Relaxed structures from a DFT study of interstitial O in amorphous In2O3

They can include metastable forms and reference structures, such as a clean host or a free molecule. Learned potentials proposed many of the starting structures, and made any amorphous part.

A periodic cell (In72O109, charge -1, net moment 1 μB), relaxed in r2SCAN:
181
Lattice="13.5484 0 0 0 13.5484 0 0 0 13.5484" pbc="T T T"
In 0.531 2.736 0.177
O 5.34 4.837 0.18
In 9.424 6.355 0.224
O 10.867 10.917 0.25
In 3.793 11.364 0.377
In 12.85 6.702 0.63
In 11.16 3.708 0.763
O 0.646 11.45 0.84
O 9.867 8.268 0.895
O 12.802 8.789 1.017
O 1.13 0.959 1.069
O 2.713 9.591 1.14
In 12.257 12.13 1.214
O 2.988 6.406 1.278
In 4.321 8.123 1.312
O 5.612 11.005 1.289
In 9.155 10.265 1.405
O 11.163 5.731 1.48
O 4.427 2.364 1.601
In 9.299 0.601 1.699
In 3.654 4.4 1.668
O 8.19 12.384 1.653
In 3.075 0.745 1.835
O 7.106 3.098 1.798
In 6.618 5.241 1.826
O 6.229 7.343 1.806
O 12.889 3.148 1.974
O 8.637 5.468 2.041
O 10.174 2.528 2.112
O 0.403 6.124 2.258
O 3.016 12.2 2.273
O 11.235 13.534 2.378
In 1.547 10.807 2.728
In 12.192 9.223 2.985
In 6.54 11.836 3.004
O 2.228 3.872 3.107
O 7.734 10.007 3.053
O 5.3 13.523 3.06
In 6.056 1.897 3.153
O 5.099 4.874 3.196
In 1.822 7.235 3.166
O 10.399 10.242 3.221
O 12.959 11.263 3.152
In 10.12 6.371 3.3
In 11.928 1.798 3.389
In 0.27 4.468 3.447
O 3.629 8.15 3.377
O 8.129 1.228 3.485
In 8.872 3.33 3.549
In 6.964 8.156 3.51
O 0.712 8.986 3.642
O 2.732 0.882 3.939
O 11.74 7.454 3.988
In 3.729 12.608 4.321
O 8.67 7.406 4.375
O 5.181 10.899 4.389
O 10.272 4.679 4.457
O 13.11 0.547 4.596
In 3.061 2.825 4.668
In 9.031 10.643 4.743
O 2.48 10.86 4.709
In 12.133 12.321 4.748
O 12.882 3.233 4.762
O 5.081 2.43 4.903
O 7.395 3.931 4.903
O 7.57 12.263 4.9
O 10.305 1.957 4.979
O 0.974 6.207 4.952
O 5.785 7.479 5.086
In 4.262 9.108 5.114
In 5.696 5.285 5.175
In 8.897 0.39 5.351
O 10.22 12.254 5.458
In 1.006 9.693 5.667
In 12.514 6.913 5.81
In 11.245 3.649 6.015
O 3.818 4.695 5.984
O 13.5 11.443 6.078
O 7.883 9.638 6.155
In 6.084 11.419 6.245
In 0.148 1.444 6.346
O 1.766 2.737 6.263
O 2.563 8.379 6.33
O 4.624 13.059 6.318
In 2.552 6.279 6.399
In 8.323 7.501 6.421
O 12.984 8.725 6.626
In 5.562 1.557 6.687
O 7.612 1.238 6.817
In 7.877 3.726 6.936
O 7.069 5.774 6.911
O 10.395 7.42 7.011
O 4.938 9.791 6.999
O 12.269 5.312 7.086
O 12.294 13.196 7.306
O 12.426 2.601 7.587
O 9.803 3.882 7.615
O 1.294 0.329 7.879
O 6.11 3.299 7.852
In 2.885 3.365 7.889
O 1.739 5.251 7.981
In 0.42 11.918 8.046
O 7.037 11.924 8.006
In 3.326 13.211 7.989
O 4.017 1.626 8.051
In 11.482 9.077 8.116
O 4.125 6.899 8.244
O 9.884 10.459 8.23
O 2.393 11.153 8.205
O 9.742 0.487 8.274
In 3.426 9.009 8.295
In 7.828 10.026 8.315
O 7.771 7.934 8.429
In 10.71 5.931 8.549
In 10.805 12.302 8.577
In 13.494 4.368 8.665
In 6.155 6.466 8.74
In 7.755 0.128 8.832
In 10.733 2.319 8.969
O 12.455 10.814 8.974
O 12.02 7.491 9.315
O 1.324 2.907 9.436
O 1.786 8.092 9.529
O 3.725 4.068 9.675
O 11.656 4.294 9.725
In 2.684 6.172 9.723
In 0.598 1.018 9.881
In 5.643 3.096 9.916
O 9.218 6.023 9.95
O 4.12 9.848 10.042
O 6.394 1.138 10.057
O 12.085 1.08 10.076
O 3.585 13.14 10.061
O 6.478 4.979 10.281
O 0.765 12.445 10.259
O 7.513 9.929 10.4
In 2.717 11.29 10.39
O 9.295 2.534 10.462
O 0.543 5.566 10.524
O 6.161 7.609 10.558
In 0.016 7.703 10.706
In 8.362 7.821 10.682
O 10.76 12.258 10.769
O 8.115 12.85 10.818
In 12.636 11.485 11.081
In 8.527 4.484 11.194
O 9.962 9.114 11.242
In 2.698 3.101 11.302
In 5.641 9.559 11.388
In 9.085 11.057 11.352
In 4.886 0.158 11.567
In 12.154 4.906 11.637
O 3.525 5.891 11.602
In 8.093 1.224 11.705
O 4.574 2.299 11.727
O 1.336 1.515 11.822
O 13.046 9.617 11.784
In 11.33 0.821 11.995
In 5.599 6.284 12.112
O 5.224 11.556 12.139
O 7.318 3.112 12.187
O 11.843 6.977 12.298
O 7.873 6.389 12.382
O 2.19 11.135 12.357
O 10.187 4.661 12.647
O 12.158 2.638 12.748
O 1.002 7.601 12.703
O 12.749 12.971 12.728
O 4.991 8.241 12.906
In 11.228 8.986 12.903
In 2.007 5.842 12.997
In 1.353 13.167 12.98
O 6.45 0.555 13.052
O 8.096 10.507 13.108
O 9.615 0.79 13.152
O 13.529 4.874 13.25
O 3.48 13.427 13.338
O 2.419 3.762 13.356
In 1.017 9.592 13.358
In 5.827 2.68 13.529
In 6.84 12.073 13.489

A periodic cell (In72O109, charge -1, net moment 1 μB), relaxed in HSE06:
181
Lattice="13.5484 0 0 0 13.5484 0 0 0 13.5484" pbc="T T T"
In 0.524 2.749 0.182
O 5.345 4.833 0.161
In 9.424 6.365 0.226
O 10.897 10.898 0.292
In 3.79 11.368 0.374
In 12.85 6.691 0.645
In 11.154 3.714 0.785
O 9.858 8.278 0.86
O 0.647 11.436 0.852
O 1.154 0.981 1.045
O 12.812 8.765 1.03
O 2.727 9.599 1.115
In 12.269 12.127 1.225
O 2.975 6.376 1.256
In 4.293 8.086 1.302
O 5.606 11.053 1.29
In 9.166 10.269 1.405
O 11.158 5.73 1.492
O 4.41 2.357 1.573
In 9.303 0.618 1.683
O 7.079 3.066 1.742
In 3.661 4.394 1.658
O 8.193 12.408 1.671
In 3.075 0.741 1.832
In 6.627 5.213 1.802
O 6.188 7.313 1.819
O 12.89 3.145 1.99
O 8.62 5.524 2.023
O 10.157 2.55 2.134
O 11.256 0.034 2.313
O 0.395 6.107 2.277
O 3.005 12.205 2.266
In 1.545 10.805 2.725
In 12.183 9.213 2.981
O 7.731 9.991 3.035
In 6.54 11.827 3.011
In 6.05 1.889 3.117
O 2.251 3.871 3.117
O 5.311 13.517 3.067
O 5.125 4.838 3.174
In 1.784 7.235 3.186
O 10.385 10.191 3.221
O 12.943 11.264 3.16
In 10.113 6.346 3.314
In 11.922 1.794 3.395
In 0.294 4.441 3.45
O 3.579 8.146 3.359
O 8.122 1.232 3.487
In 6.987 8.132 3.478
O 0.692 8.992 3.643
In 8.911 3.273 3.658
O 2.751 0.885 3.93
O 11.721 7.449 4
In 3.731 12.601 4.308
O 8.653 7.365 4.388
O 5.174 10.894 4.388
O 10.279 4.678 4.486
O 13.073 0.556 4.641
In 3.097 2.821 4.665
In 9.026 10.635 4.725
O 2.458 10.867 4.686
O 12.871 3.236 4.765
In 12.163 12.302 4.779
O 5.105 2.414 4.883
O 7.412 3.961 4.935
O 7.562 12.222 4.897
O 10.284 1.961 4.985
O 0.967 6.201 4.962
O 5.761 7.49 5.021
In 5.697 5.323 5.138
In 4.249 9.102 5.085
In 8.878 0.36 5.329
O 10.22 12.264 5.372
In 1.002 9.695 5.661
In 12.511 6.91 5.81
In 11.251 3.651 6.04
O 3.842 4.734 5.96
O 13.455 11.395 6.126
O 1.789 2.765 6.245
O 7.941 9.624 6.167
In 6.059 11.412 6.249
In 0.167 1.503 6.334
O 2.558 8.368 6.321
O 4.606 13.04 6.311
In 2.545 6.271 6.397
In 8.353 7.516 6.433
O 12.995 8.703 6.63
In 5.585 1.556 6.667
O 7.586 1.105 6.808
O 7.043 5.822 6.911
In 7.871 3.829 6.968
O 10.403 7.424 7.04
O 4.909 9.779 6.967
O 12.275 5.323 7.103
O 12.235 13.196 7.354
O 12.417 2.6 7.593
O 9.801 3.884 7.617
O 1.262 0.335 7.86
O 6.177 3.236 7.882
In 2.871 3.348 7.912
O 4 1.624 7.965
O 1.762 5.241 7.988
O 7.024 11.878 8.005
In 3.308 13.222 7.968
In 11.516 9.095 8.114
In 0.42 11.919 8.053
O 2.388 11.175 8.215
O 9.74 0.483 8.338
O 4.131 6.914 8.27
In 3.424 9.012 8.286
In 7.865 10.024 8.322
O 9.91 10.463 8.255
O 7.775 7.943 8.436
In 10.737 5.963 8.579
In 13.501 4.389 8.685
In 6.151 6.506 8.75
In 10.784 12.302 8.677
In 7.733 0.099 8.803
In 10.718 2.325 8.987
O 12.464 10.829 8.994
O 12.029 7.527 9.337
O 1.303 2.9 9.42
O 1.789 8.084 9.516
O 3.73 4.015 9.697
O 11.671 4.316 9.739
In 2.693 6.178 9.721
In 0.563 1.026 9.873
O 6.393 1.121 10.042
In 5.683 3.101 9.951
O 9.238 6.035 9.965
O 4.101 9.845 10.04
O 3.618 13.135 10.03
O 12.063 1.095 10.111
O 6.48 5.004 10.249
O 0.762 12.466 10.243
O 7.51 9.929 10.404
In 2.732 11.312 10.386
O 9.295 2.577 10.47
O 0.547 5.582 10.521
O 6.178 7.621 10.576
In 0.04 7.712 10.707
In 8.365 7.822 10.693
O 10.784 12.219 10.829
O 8.161 12.859 10.776
In 12.672 11.485 11.098
In 8.526 4.501 11.201
In 2.706 3.055 11.304
O 9.937 9.113 11.278
In 5.627 9.561 11.377
In 9.07 11.053 11.359
In 4.904 0.143 11.55
In 12.14 4.94 11.649
O 3.531 5.922 11.587
In 8.101 1.226 11.663
O 4.574 2.268 11.728
O 1.33 1.503 11.797
O 13.05 9.618 11.797
In 11.35 0.821 12.038
O 7.259 3.106 12.094
In 5.599 6.3 12.115
O 5.23 11.549 12.141
O 11.853 6.983 12.318
O 2.167 11.15 12.34
O 7.879 6.376 12.379
O 10.191 4.669 12.663
O 1.014 7.606 12.697
O 12.77 12.968 12.737
O 12.155 2.628 12.797
O 5.006 8.247 12.914
In 11.235 8.987 12.906
O 6.469 0.548 13.017
In 2.009 5.841 12.969
In 1.364 13.178 12.979
O 9.606 0.822 13.137
O 8.117 10.565 13.128
O 13.522 4.882 13.244
O 2.399 3.766 13.321
O 3.481 13.413 13.33
In 1.021 9.591 13.36
In 5.827 2.671 13.505
In 6.836 12.091 13.509

A periodic cell (In72O109, charge -2), relaxed in r2SCAN:
181
Lattice="13.5484 0 0 0 13.5484 0 0 0 13.5484" pbc="T T T"
In 0.525 2.713 0.179
O 5.327 4.84 0.181
In 9.421 6.347 0.219
O 10.88 10.923 0.252
In 3.803 11.345 0.38
In 12.835 6.703 0.632
In 11.163 3.699 0.762
O 9.852 8.266 0.858
O 0.632 11.426 0.875
O 12.793 8.785 1.026
O 1.138 0.938 1.073
O 2.722 9.57 1.154
O 2.99 6.387 1.265
In 4.319 8.101 1.307
O 5.633 11.024 1.279
In 12.253 12.126 1.273
In 9.156 10.264 1.379
O 11.158 5.722 1.488
O 4.415 2.358 1.604
O 8.203 12.404 1.626
In 9.285 0.641 1.678
In 3.639 4.385 1.686
In 3.083 0.722 1.837
O 7.088 3.103 1.801
In 6.609 5.245 1.822
O 6.238 7.351 1.792
O 12.891 3.132 1.965
O 8.623 5.49 2.04
O 10.152 2.569 2.128
O 0.427 6.102 2.221
O 11.237 0.072 2.27
O 3.024 12.181 2.262
In 1.536 10.816 2.752
In 12.203 9.252 3.002
O 7.744 10.021 3.027
In 6.575 11.86 2.988
O 2.215 3.848 3.128
In 1.83 7.219 3.144
O 5.304 13.523 3.055
In 6.045 1.907 3.165
O 5.092 4.888 3.193
O 10.384 10.203 3.176
O 12.943 11.297 3.239
In 10.107 6.383 3.296
In 11.926 1.781 3.401
In 0.255 4.471 3.433
O 3.665 8.062 3.384
O 8.121 1.232 3.482
In 6.966 8.177 3.491
In 8.863 3.333 3.58
O 0.722 8.966 3.607
O 2.725 0.815 3.94
O 11.75 7.446 3.954
In 3.759 12.553 4.312
O 8.685 7.463 4.364
O 5.264 10.88 4.372
O 10.188 4.731 4.518
O 13.107 0.575 4.633
O 2.622 10.719 4.638
In 2.988 2.75 4.691
O 12.814 3.284 4.729
In 9.06 10.65 4.715
O 5.026 2.412 4.895
O 7.344 3.902 4.903
O 0.951 6.22 4.937
O 7.601 12.271 4.891
O 10.281 1.983 4.987
In 12.267 12.308 5.035
O 5.827 7.486 5.091
In 4.266 9.119 5.085
In 5.67 5.287 5.178
In 8.915 0.386 5.347
O 10.25 12.249 5.428
In 1.071 9.593 5.638
In 12.46 6.936 5.807
In 11.229 3.681 6.022
O 3.797 4.669 5.981
O 0.285 11.398 6.012
O 7.906 9.674 6.154
In 6.119 11.401 6.238
O 1.687 2.695 6.282
O 2.596 8.324 6.345
O 4.634 13.034 6.313
In 2.522 6.238 6.378
In 8.289 7.518 6.403
In 0.058 1.369 6.474
O 12.933 8.762 6.578
In 5.555 1.55 6.669
O 7.602 1.234 6.798
In 7.869 3.723 6.931
O 7.063 5.773 6.91
O 10.368 7.45 7.011
O 4.933 9.79 6.981
O 12.251 5.348 7.093
O 12.347 13.185 7.276
O 12.401 2.672 7.613
O 9.786 3.911 7.618
O 6.102 3.292 7.841
O 1.33 0.334 7.949
In 2.83 3.318 7.896
O 4.014 1.61 8.038
O 1.725 5.235 7.98
In 0.419 11.92 7.995
O 7.028 11.927 8.017
In 3.345 13.18 7.998
In 11.48 9.109 8.121
O 9.918 10.533 8.248
O 2.412 11.15 8.24
O 9.716 0.529 8.292
O 4.138 6.895 8.269
In 3.443 9.007 8.297
In 7.88 10.052 8.314
O 7.762 7.958 8.415
In 10.689 5.96 8.547
In 10.884 12.4 8.543
In 13.469 4.381 8.671
In 6.165 6.477 8.742
In 7.749 0.134 8.832
In 10.717 2.344 8.98
O 12.497 10.805 8.982
O 12.012 7.512 9.312
O 1.292 2.91 9.462
O 1.783 8.081 9.519
O 3.704 4.048 9.66
O 11.627 4.328 9.733
In 2.682 6.162 9.713
In 0.587 1.004 9.909
In 5.622 3.095 9.894
O 9.192 6.046 9.944
O 6.387 1.147 10.059
O 12.073 1.119 10.103
O 4.108 9.829 10.064
O 3.605 13.125 10.071
O 6.455 4.978 10.282
O 0.78 12.448 10.316
O 9.236 2.579 10.424
O 7.523 9.939 10.393
In 2.709 11.284 10.404
O 0.532 5.574 10.523
O 6.173 7.614 10.564
In 0.017 7.71 10.699
In 8.363 7.842 10.689
O 10.779 12.287 10.758
O 8.107 12.864 10.831
In 12.641 11.476 11.076
In 8.508 4.501 11.19
O 9.977 9.132 11.224
In 2.688 3.106 11.309
In 9.104 11.078 11.326
In 5.648 9.562 11.387
In 4.882 0.162 11.576
In 12.144 4.913 11.64
O 3.512 5.864 11.597
In 8.083 1.253 11.691
O 4.569 2.307 11.728
O 1.337 1.515 11.841
O 13.053 9.611 11.791
In 11.339 0.791 12.018
In 5.588 6.278 12.106
O 5.231 11.551 12.136
O 7.322 3.132 12.217
O 11.83 6.98 12.3
O 7.866 6.392 12.38
O 2.196 11.114 12.382
O 10.181 4.658 12.646
O 0.997 7.594 12.706
O 12.755 12.948 12.748
O 12.153 2.625 12.754
O 4.985 8.234 12.899
In 11.23 8.994 12.899
O 6.445 0.566 13.049
In 1.991 5.83 12.997
In 1.35 13.147 12.981
O 9.599 0.828 13.133
O 8.109 10.518 13.082
O 13.515 4.869 13.246
O 3.481 13.414 13.336
O 2.406 3.755 13.369
In 1.015 9.58 13.381
In 5.816 2.685 13.532
In 6.854 12.083 13.467

A periodic cell (In72O109, charge -2), relaxed in HSE06:
181
Lattice="13.5484 0 0 0 13.5484 0 0 0 13.5484" pbc="T T T"
In 0.517 2.718 0.176
O 5.334 4.838 0.163
In 9.427 6.361 0.218
O 10.913 10.907 0.303
In 3.802 11.347 0.378
In 12.831 6.692 0.644
In 11.156 3.701 0.777
O 9.846 8.28 0.826
O 0.633 11.413 0.885
O 1.159 0.952 1.048
O 12.804 8.763 1.037
O 2.733 9.574 1.126
O 2.976 6.358 1.247
In 4.291 8.068 1.295
O 5.629 11.064 1.28
In 12.269 12.129 1.287
In 9.169 10.27 1.384
O 11.153 5.718 1.501
O 4.401 2.349 1.574
In 9.294 0.649 1.669
In 3.643 4.377 1.68
O 8.204 12.425 1.65
In 3.081 0.714 1.828
O 7.061 3.083 1.769
In 6.615 5.228 1.799
O 6.196 7.331 1.805
O 12.892 3.126 1.968
O 8.605 5.552 2.017
O 10.134 2.584 2.144
O 11.256 0.105 2.237
O 0.416 6.092 2.237
O 3.015 12.18 2.258
In 1.533 10.812 2.748
In 12.193 9.243 2.997
O 7.742 10.005 3.014
In 6.573 11.847 2.996
In 6.031 1.898 3.134
O 2.231 3.842 3.139
O 5.314 13.515 3.06
O 5.11 4.866 3.166
In 1.795 7.219 3.158
O 10.372 10.161 3.189
O 12.931 11.297 3.246
In 10.095 6.355 3.311
In 11.919 1.786 3.408
In 0.272 4.446 3.421
O 3.61 8.072 3.364
O 8.109 1.233 3.486
In 6.983 8.156 3.467
O 0.703 8.971 3.61
In 8.881 3.277 3.667
O 2.738 0.812 3.924
O 11.723 7.444 3.969
In 3.762 12.55 4.301
O 8.661 7.417 4.379
O 5.251 10.879 4.375
O 10.17 4.721 4.542
O 2.599 10.727 4.625
O 13.074 0.592 4.669
In 2.997 2.732 4.694
O 12.782 3.308 4.711
In 9.054 10.646 4.707
O 5.029 2.394 4.874
O 7.346 3.931 4.933
O 0.942 6.219 4.944
O 7.594 12.233 4.888
O 10.261 1.979 4.996
O 5.787 7.495 5.027
In 12.272 12.308 5.046
In 5.659 5.323 5.139
In 4.249 9.114 5.059
In 8.894 0.36 5.332
O 10.25 12.26 5.37
In 1.068 9.589 5.633
In 12.462 6.932 5.803
In 11.23 3.684 6.038
O 3.81 4.707 5.95
O 0.252 11.37 6.035
O 7.952 9.661 6.165
In 6.095 11.394 6.246
O 1.688 2.687 6.273
O 2.586 8.312 6.338
O 4.618 13.017 6.306
In 2.508 6.228 6.374
In 8.324 7.537 6.418
In 0.05 1.37 6.502
In 5.579 1.559 6.647
O 12.945 8.741 6.582
O 7.572 1.097 6.795
O 7.037 5.831 6.908
In 7.866 3.843 6.954
O 10.378 7.455 7.039
O 4.901 9.781 6.952
O 12.254 5.36 7.104
O 12.348 13.179 7.304
O 12.386 2.678 7.618
O 9.784 3.92 7.617
O 6.169 3.244 7.857
In 2.797 3.284 7.92
O 1.325 0.341 7.958
O 4.01 1.612 7.967
O 1.744 5.217 7.983
In 0.424 11.924 8.001
O 7.022 11.885 8.016
In 3.345 13.19 7.988
In 11.514 9.124 8.12
O 9.719 0.53 8.338
O 4.147 6.91 8.3
In 3.441 9.008 8.292
In 7.924 10.055 8.321
O 9.953 10.544 8.25
O 2.409 11.172 8.251
O 7.771 7.972 8.423
In 10.714 5.988 8.573
In 10.895 12.413 8.586
In 13.47 4.395 8.685
In 7.736 0.11 8.805
In 6.165 6.517 8.754
In 10.704 2.349 8.995
O 12.521 10.807 8.993
O 12.02 7.543 9.332
O 1.264 2.904 9.456
O 1.788 8.07 9.505
O 3.7 3.993 9.674
O 11.64 4.351 9.745
In 2.688 6.162 9.707
In 0.559 1.006 9.913
In 5.649 3.099 9.907
O 6.396 1.143 10.045
O 9.209 6.059 9.956
O 12.058 1.138 10.134
O 4.093 9.828 10.062
O 3.645 13.118 10.05
O 6.455 4.994 10.256
O 0.781 12.463 10.313
O 9.244 2.615 10.435
O 7.526 9.939 10.398
In 2.723 11.305 10.402
O 0.531 5.593 10.514
O 6.192 7.624 10.581
In 0.042 7.722 10.696
In 8.371 7.846 10.701
O 10.802 12.257 10.777
O 8.145 12.877 10.793
In 12.667 11.473 11.081
In 8.509 4.517 11.197
In 2.701 3.065 11.317
O 9.959 9.139 11.255
In 9.097 11.085 11.322
In 5.637 9.564 11.373
In 4.902 0.151 11.567
In 12.132 4.952 11.647
O 3.514 5.886 11.582
In 8.093 1.256 11.658
O 4.576 2.284 11.728
O 1.339 1.505 11.824
O 13.056 9.613 11.801
In 11.354 0.787 12.05
In 5.587 6.291 12.106
O 5.242 11.543 12.141
O 7.294 3.127 12.162
O 11.831 6.988 12.324
O 7.877 6.385 12.376
O 2.183 11.125 12.37
O 10.189 4.668 12.66
O 1.006 7.599 12.697
O 12.148 2.608 12.798
O 12.769 12.942 12.752
O 4.998 8.237 12.903
In 11.237 9.001 12.904
O 6.462 0.559 13.021
In 1.991 5.83 12.973
In 1.357 13.151 12.976
O 9.595 0.839 13.123
O 8.145 10.582 13.098
O 13.507 4.878 13.236
O 2.385 3.758 13.338
O 3.482 13.399 13.328
In 1.018 9.579 13.38
In 5.822 2.681 13.513
In 6.852 12.097 13.488
